Computed values

Within PBE+D3(BJ), a 2D sheet of AlNbN₂Br₂ (space group Pm, monoclinic) (1 layer) is found to have a cleaving energy of 0.36 J/m^2.
Within DFT-LDA, a 2D sheet of BiSbS₃ (space group C2/m, monoclinic) (2 layers) is found to have a cleaving energy of 0.26 J/m^2.
Within PBE+D3(BJ), a 2D sheet of PbTiCl₆ (space group R3, rhombohedral) (2 layers) is found to have a cleaving energy of 0.19 J/m^2.
A 2D sheet of WSSe (space group R3m, rhombohedral) (4 layers) was studied in PBE+D3(BJ), where its cleaving energy equals 0.67 J/m^2.
A 2D sheet of BiSbSeTe₂ (space group R3m, rhombohedral) (3 layers) was studied in PET-MAD-S 1.6+D3(BJ) (machine-learned potential), where its cleaving energy equals 0.36 J/m^2.
Within PBE+D3(BJ), a 2D sheet of VS₂ (space group P-3m1, trigonal) (2 layers) is found to have a cleaving energy of 0.65 J/m^2.
Within PBE+D3(BJ), a 2D sheet of VSe₂ (space group P-3m1, trigonal) (2 layers) (remark: not the ground state) is found to have a cleaving energy of 0.62 J/m^2.
A 2D sheet of ordered W₀.₅Mo₀.₅Se₂ (space group C2/m, monoclinic) (1 layer) was studied in r²SCAN+D3(BJ), where its cleaving energy equals 0.45 J/m^2.
A 2D sheet of FePTe₃ (space group C2/m, monoclinic) (1 layer) was studied in rVV10, where its cleaving energy equals 0.45 J/m^2.
Within PBE+D3(BJ), a 2D sheet of ordered Zr₀.₅Ti₀.₅Se₂ (space group P2/m, monoclinic) (2 layers) is found to have a cleaving energy of 0.53 J/m^2.
Within PBE+D3(BJ), a 2D sheet of ordered In₀.₅Ga₀.₅Se (space group R3m, rhombohedral) (1 layer) is found to have a cleaving energy of 0.30 J/m^2.
A 2D sheet of AlCl₃ (space group C2/m, monoclinic) (4 layers) was studied in PET-OMAD-S+D3(BJ) (machine-learned potential), where its cleaving energy equals 0.26 J/m^2.